compound & symmetry & functional & remark & B/G ratio & longitudinal elastic wave velocity (v$_{l}$) [km/s] & S-wave velocity V$_{S}$ [km/s] & mean sound speed [km/s] & Debye temperature [K] & κ$_{L}$,min [W/mK] \\
\hline
As$_{2}$La$_{2}$O$_{2}$PdRh & P$\bar{4}$m2 & r²SCAN & metallic, and in good metals electrons carry most of the heat & 2.33 & 4.43 & 2.32 & 2.59 & 291 & 0.72 \\
Cr2Pd9Sn & P4/mmm & r²SCAN & metallic, and in good metals electrons carry most of the heat & 3.12 & 4.72 & 2.24 & 2.52 & 303 & 0.83 \\
Zr5AlPb2 & I4/mcm & r²SCAN & metallic, and in good metals electrons carry most of the heat & 1.92 & 4.66 & 2.58 & 2.87 & 304 & 0.69 \\
BiCaLaTe & R3m & r2SCAN+rVV10 & - & 1.65 & 3.59 & 2.08 & 2.31 & 211 & 0.41 \\